ordered Sc₀.₅Al₀.₅N (space group P4/mmm), ε_[110] = +2.4%, uniaxial / DFT (LDA) / volume: 9.8 Å³ per atom